DFT results

crystal & symmetry & method & electron effective mass [m0] \\
\hline
monoclinic C10H14O2 & P21/c, monoclinic & r²SCAN+rVV10 & 2.20 \\
LaScTeO6 & P-31c & r2SCAN meta-GGA & 1.10 \\
orthorhombic CdZn3O4 & Pmn21, orthorhombic & r2SCAN meta-GGA & 0.17 \\
C10H10Cl2N2OS & P-1 & r²SCAN+rVV10 & 7.90 \\
tetragonal CePaS4 & I41/amd, tetragonal & r2SCAN meta-GGA & 5.70 \\
triclinic PbC12N4H10Br2 & P-1, triclinic & r²SCAN+rVV10 & 2.90 \\
PuBr3-type DyCl3 & - & r²SCAN+rVV10 & 1.10 \\
monoclinic K2Li2PuO4 & C2/m, monoclinic & r2SCAN meta-GGA & 25.00 \\
Ba2DyUO6 & I4/m & r²SCAN+U & 3.30 \\
monoclinic LiBaUN3 & P21/m, monoclinic & r2SCAN meta-GGA & 6.50 \\
BaTbAgS3 & C2/m & r²SCAN+rVV10 & 0.45 \\
monoclinic Fr2HgTe2 & C2/m, monoclinic & r²SCAN+rVV10 & 0.31 \\